According to PBEsol on rescaled r²SCAN geometries, an unsupported (100) film with a thickness of 1.1 nm, made of copper dialuminide (I4/mcm) (11 atomic layers, symmetric Al termination, as-cut d12 = 1.09 Å to the subsurface Al layer, T = 300 K, I ∥ [001]) (remark: not checked against measurements) has a ballistic conductance per unit width of 14.4 G₀/nm, a ballistic electrical conductance divided by cross-section area of 1.01 ×10¹⁵ S/m², an area-normalized ballistic conductance relative to bulk of 0.886 and an electrical conductivity normalized to the bulk value for the same constant relaxation time of 0.782.
According to DFT (PBEsol), aluminum atoms randomly occupying tantalum lattice sites in tantalum monocarbide (Fm-3m) (24% of Ta sites, equivalent to 12.0 per 100 total lattice sites) has a typical Al–Al NN distance of 3.02 Å, a typical separation of Al from its nearest Ta neighbour of 3.06 Å, a typical separation of Al from its nearest C neighbour of 2.13 Å, a typical Ta–Ta NN distance of 3.09 Å, a typical separation of Ta from its nearest C neighbour of 2.19 Å and a typical C–C NN distance of 3.05 Å.
At the transition-state theory with Eckart tunneling on PBE0-D3(BJ)//ωB97X-D3(BJ) level, the gas-phase reaction Hf(CH3O)3Cp + SiH3OH → Hf(OSiH3)(CH3O)2Cp + CH3OH (second reactant: a molecular model of a lone silanol, in its smallest model; surface modeled: silica) (remark: not checked against measurements; overstated, as the saddle lies below the reactants) shows a log10 rate constant (cm3 molecule-1 s-1, 100 °C, high-P limit) of -12.7, a log10 rate constant (cm3 molecule-1 s-1, 200 °C, high-P limit) of -13.4, a log10 rate constant (cm3 molecule-1 s-1, 300 °C, high-P limit) of -13.8 and a log10 rate constant (cm3 molecule-1 s-1, 400 °C, high-P limit) of -14.0.
At the rev-vdW-DF2//r²SCAN+rVV10 level, NEt3 adsorbed on amorphous SiO2 with 2.1 OSiMe3 and 2.1 OH per nm² (coverage 0.69 per nm², intact) (remark: not checked against measurements; one small patch, and a learned potential made the glass; the surface is metastable, as it has a lower form) shows an Ead (negative values indicate attraction to the surface) of -0.53 eV.
At the DFT (LDA) level, tetragonal P42/nmc ZrO2 with Sr substituting 3.12% of the cation sites and charge-compensating vacancies on 1.56% of the O sites (epitaxial constraint: polar phase (111), biaxial strain -1%, orientation of lowest energy for this phase, 1 SQS, Zr31SrO63) (remark: not checked against measurements) shows an average high-frequency dielectric constant ε∞ of 5.52.
At the ωB97M-V//ωB97X-D3(BJ) level, the gas-phase electron-impact dissociative ionization CF3COF + e⁻ → FCO⁺ + CF3 + 2e⁻ (parent molecule: trifluoroacetyl fluoride) shows a thermodynamic energy threshold E_thr at 0 K of 13.21 eV.
At the hybrid DFT (HSE06) level, a substitutional Fe impurity at the Zr site (Fe_Zr) in m-zirconium dioxide (charge +1, spin 5/2, about C1 symmetry, nucleus: O with 1 Fe at 1.87 Å and 2 Zr at 2.11 Å, 1.87 Å from the atom with the most spin) shows a Np↑ − Np↓ in the atom's PAW sphere of -0.018 electrons.
According to PBE0-D3(BJ)//ωB97X-D3(BJ), the gas-phase ion-pair formation e⁻ + Si(NMe2)3(OMe) → Si(NMe2)3⁺ + OCH3⁻ + e⁻ (remark: not checked against measurements) has a thermodynamic energy threshold E_thr at 0 K of 8.48 eV.
According to transition-state theory on optB88-vdW//r²SCAN+rVV10, the reaction Ru(chd)(CO)3 → C9H7O3Ru* + H* (by C-H scission; Ru(chd)(CO)3 = tricarbonyl(1,3-cyclohexadiene)ruthenium) at a full inhibitor layer of ethanol (bound by EtOH → C2H5O* + ½ H2; 5.7 per nm²), less one molecule per cell, on bare (0001) face of ruthenium (10 Pa gas pressure, 1.57 nm² cell) (remark: not checked against measurements; an unconfirmed saddle; assumes that the H is carried off; the inhibitors move aside, over an unknown barrier; with estimated vibrations) has a log10 of the net rate per site in s⁻¹ at 150 °C, ignoring competing reactions of -7.2, a log10 of the net rate per site in s⁻¹ at 250 °C, ignoring competing reactions of -6.6 and a log10 of the net rate per site in s⁻¹ at 350 °C, ignoring competing reactions of -6.2.
According to scalar-relativistic ωB97M-V, the Be + Zn system (two neutral atoms in free space) (most stable electronic state found, E = 0 for the dissociated atoms) (remark: not checked against measurements) has a V(r = 0.1 Å) of 8512.7 eV, a V(r = 0.125 Å) of 5930.1 eV, a V(r = 0.15 Å) of 4313.4 eV, a V(r = 0.2 Å) of 2460.5 eV, a V(r = 0.25 Å) of 1510.4 eV and a V(r = 0.3 Å) of 987.9 eV.
According to ωB97M-V/C-PCM//B3LYP-D4, the aqueous cleavage of the Si-N bond of Si(OH)3-N(SiH3)2 (a cluster model of silicon nitride) by F⁻ (3 further explicit waters, etchant at 1 mol/L, associative path) (remark: this method missed its lab check; ωB97M-V's Si-N barriers are far below those from measured etch rates) has an activation free energy at 25 °C (largest rise from the reactants or any earlier minimum) of 73.8 kJ mol⁻¹ and a lg(k/s⁻¹) per bond from Eyring theory at 25 °C and c(etchant) = 1 mol/L of -0.1.
At the r²SCAN + Boltzmann transport level, Si-terminated fluorite CoSi2(111) under a thin melt-quenched Al2O3 layer (adlayer density 51 atoms/nm², ensemble average of 2 samples, crystal truncated with its outer layer 0.77 Å above the (Co) layer directly beneath, 2D cell area 147 Å²) (remark: this method missed its lab check on pure metals; a learned potential made the layer) shows a degree of diffuse electron scattering, 1 - p (0 when purely specular) of 0.828 and a (ρ − ρ_bulk)·d per surface of a thick film of 15.63 μΩ cm nm.
At the transition-state theory on rev-vdW-DF2//r²SCAN+rVV10 level, the reaction O-TiCl3* + H2O → O-TiCl2(OH)* + HCl (co-reactant's ligand exchange; following O-H* + TiCl4 → O-TiCl3* + HCl; the grafted Ti is bonded to one O and one OH of the surface) on amorphous InGaZnO4 with a surface OH concentration of 6.9 per nm² (surface cell area 1.16 nm²) (remark: r2SCAN+rVV10 missed its lab check on barriers; one patch of a glass that a learned potential made; the products lie above the transition state) shows a log10 of the rate coefficient in s⁻¹ for crossing the barrier out of the adsorbed state at 300 °C of 7.9 and a log10 of the rate coefficient in s⁻¹ for crossing the barrier out of the adsorbed state at 400 °C of 8.7.
At the hybrid DFT (HSE06) level, a substitutional Co impurity at the Si site (Co_Si) in 4H-silicon carbide (4H polytype, charge -2, spin 3/2, on the hexagonal site of Si, about C3v symmetry, nucleus: C with 3 Si at 1.82 to 1.83 Å and 1 Co at 2.02 Å, 2.02 Å from the atom with the most spin, mean of 3 alike) shows a ¹³C hyperfine tensor eigenvalue with the smallest absolute value of -2.43 MHz, a middle principal component of the carbon-13 HFC tensor (ordered by magnitude) of -2.51 MHz, an A(¹³C) principal value (largest in magnitude) of 3.40 MHz and a core contribution to A_iso(¹³C) of -1.30 MHz.
At the DFT (r2SCAN) level, the •Si≡N3 defect near the interface of Si3N4 on polar-face GaN (1.0 Å into the amorphous Si3N4 from interface 2, the N face, (000-1), of GaN against Si3N4, total charge 0, reaction: Si-H + H2O → Si-OH + H2) (remark: one path at one site in one model; only H's modes are counted; not checked against measurements) shows a vibrational zero-point term in the forward activation barrier for ¹H of -0.173 eV, a zero-point energy contribution to the forward reaction barrier for deuterium of -0.122 eV, a ΔE_ZPE,rev (H) of -0.046 eV, a zero-point shift of the backward barrier, ²H of -0.032 eV, a ΔZPE of reaction for H of -0.127 eV and a ZPE correction to the reaction energy (D) of -0.090 eV.
According to PBE0-D3(BJ), gaseous Y(mmp)3 (mmp: 1-methoxy-2-methyl-2-propoxo) has a dipole moment of 2.46 D, a highest occupied molecular orbital (HOMO) energy of -6.38 eV, a theoretical HOMO–LUMO gap of 6.07 eV, a zero-point energy (ZPE) of 1250.4 kJ mol⁻¹, a standard absolute molar entropy, 298 K of 766 J/(mol K) and a harmonic frequency of the strongest IR band of 1138 cm-1.
At the optB88-vdW//rev-vdW-DF2 level, CuP2 (P21/c) (remark: not checked against measurements) shows a ΔGf at T = 200 °C (harmonic, reference states: solid Cu, black P) of -0.122 eV atom⁻¹, a ΔGf at T = 300 °C (harmonic, reference states: solid Cu, black P) of -0.121 eV atom⁻¹ and a ΔGf at T = 400 °C (harmonic, reference states: solid Cu, black P) of -0.121 eV atom⁻¹.
According to DD-RSH-CAM, a substitutional Be impurity at the Si site (Be_Si) in α-silicon nitride (at the 6c position, 4 × N at ⟨d⟩ = 1.73 Å) has a photoluminescence linewidth at room temperature for recombination of a conduction-band electron with the defect in charge state -1 of 0.75 eV.
According to CCSD(T)//ωB97X-D3(BJ), Ru(OH)⁺ formation from gas-phase RuF(OH) (e⁻ + RuF(OH) → Ru(OH)⁺ + F + 2e⁻) (remark: not checked against measurements) has a thermodynamic energy threshold E_thr at 0 K of 12.86 eV.
According to r²SCAN-D4//ωB97X-D3(BJ), the gas-phase abstraction Ru(EtCp)2 + H → Ru(cyclo[C(CHCH3)CHCHCHCH])(EtCp) + H2 (remark: the same calculation in ωB97M-V missed its lab check on transition metals' reaction enthalpies) has a ΔH_rxn at 298 K of -77.3 kJ mol⁻¹.
At the HSE06 (partly with r²SCAN force constants) + T-matrix and Boltzmann transport level, a substitutional Al impurity at the In site (Al_In) in ZB indium(III) arsenide (defect charge q = 0, n_def = 1 × 10^20 cm^-3, T = 300 K, RTA solution) (remark: the same calculation in r2SCAN missed its lab check) shows an upper cutoff frequency for 50% of the cumulative phonon thermal conductivity of 1.0 THz and a phonon MFP Λ at κ_cum/κL = 50% of 440 nm.
According to DFT (PBEsol), the (41-53) TB in WC (WC type) (remark: not checked against measurements) has a work of separation of the interface of 4.82 J/m².
At the PBEsol (partly with r²SCAN force constants) + T-matrix and Boltzmann transport level, a vacancy on As's site in zinc-blende GaAs (F-43m) (charge +1, no free-carrier scattering, 1e20 defects/cm³) (remark: the same calculation in r2SCAN missed its lab check on dopants that give free carriers; the defect's scattering is probably a little low; a lower structure may have been missed; this charge state may not be the stable one) shows a lattice thermal conductivity at room temperature with a boundary scattering length of 20 nm of 4.01 W/(m K), a lattice thermal conductivity at room temperature with a boundary scattering length of 100 nm of 6.22 W/(m K) and a lattice thermal conductivity at room temperature with a boundary scattering length of 1000 nm of 8.96 W/(m K).
At the LAK with a full core hole on r²SCAN geometries level, an O atom (neighbours Ga at 1.86 Å (which has 4 O), In at 2.05 Å (5 O), In at 2.10 Å (5 O)) in amorphous In-Ga-Zn oxide (In:Ga:Zn = 4:1:1) (defect-free, quenched sample 3, 1 eV broadening, energy scale calibrated to ZnO's measured peak) (remark: such values missed their lab check; a learned potential made the glass) shows an E_peak (O K-edge XAS, peak 5 of 5) of 546.7 eV.
According to ωB97M-V/SMD//B3LYP-D4, the aqueous reaction H3PO4 + H4O4Si2 (SMILES O[Si]1(O)O[SiH2]O1) → Si(OH)2(OSiH2OH)(OP(O)(OH)2) (un-ionized molecules at 1 M in pure water, without explicit solvation) (remark: checked against only a few measurements) has a ΔG at 25 °C of -82.8 kJ mol⁻¹ and an electronic energy change of the reaction of -134.5 kJ mol⁻¹.
At the scalar-relativistic r²SCAN level, the Ne + Ti system (two neutral atoms in free space) (lowest electronic state found, unrestricted calculation) shows a difference between the numbers of majority- and minority-spin electrons at 0.125 Å of 2, a difference between the numbers of majority- and minority-spin electrons at 0.15 Å of 2, a difference between the numbers of majority- and minority-spin electrons at 0.25 Å of 0.00, a difference between the numbers of majority- and minority-spin electrons at 0.3 Å of 0.00, a difference between the numbers of majority- and minority-spin electrons at 0.35 Å of 0.00 and a difference between the numbers of majority- and minority-spin electrons at 0.4 Å of 0.00.
According to PBEsol + Boltzmann transport with a constant relaxation time, Li3Ga2 (R-3m) (r2SCAN-relaxed structure) (remark: the same calculation in r2SCAN missed its lab check on Hall coefficients for a constant mean free path) has an ordinary low-field Hall coefficient RH for B ∥ a at 295 K (negative for electrons) of 1.46 ×10⁻¹⁰ m³/C, a 295 K low-field ordinary Hall coefficient (B along c, electrons negative, holes positive) of 6.31 ×10⁻¹⁰ m³/C and an ordinary Hall coefficient R0 in the weak-field limit at 295 K, averaged over directions (negative for electron-like carriers) of 3.08 ×10⁻¹⁰ m³/C.
According to scalar-relativistic ωB97M-V, the O + Ir system (two neutral atoms in free space) (lowest electronic state found, unrestricted calculation) (remark: unlike r2SCAN's) has a difference between the numbers of majority- and minority-spin electrons at 0.6 Å of 1.
At the harmonic transition-state theory on rev-vdW-DF2 level, the formation of adsorbed cyclopentadiene and H* from cyclo[CH2CH2CHCHCH]* on Ni(111) (remark: this method missed its lab check on barriers) shows a log10 of the forward rate coefficient in s⁻¹ at 200 °C of 10.3, a log10 of the forward rate coefficient in s⁻¹ at 300 °C of 10.7, a log10 of the forward rate coefficient in s⁻¹ at 400 °C of 11.0 and a common logarithm of the rate constant of the back reaction in s⁻¹ per site, at 300 °C and unit coverages of 7.4.
At the r²SCAN on HSE06 geometries level, a vacant Al site (Vac_Al) in α-aluminum oxide (charge +2, spin 3/2, about C1 symmetry, nucleus: Al with 6 O at 1.82 to 2.00 Å, 3.49 Å from the atom with the most spin) (remark: a lower, rearranged state exists; the state is in doubt; the sign means little, as η is near 1) shows an aluminum-27 nuclear quadrupole coupling eQV_zz/h of -2.96 MHz.
According to DFT (PBEsol), the hexagonal 4H polymorph of SrSnO3 (stress σ = 0) (remark: not checked against measurements; the 4H hexagonal cell's phonons weren't tested) has an energy above the perovskite phase of 431.4 meV per formula unit.
According to scalar-relativistic r²SCAN, the N + V system (two neutral atoms in free space) (lowest electronic state found, unrestricted calculation) has a difference between the numbers of majority- and minority-spin electrons at 0.1 Å of 0.00, a difference between the numbers of majority- and minority-spin electrons at 0.125 Å of 0.00, a difference between the numbers of majority- and minority-spin electrons at 0.15 Å of 0.00, a difference between the numbers of majority- and minority-spin electrons at 0.2 Å of 0.00, a difference between the numbers of majority- and minority-spin electrons at 0.25 Å of 0.00 and a difference between the numbers of majority- and minority-spin electrons at 0.3 Å of 0.00.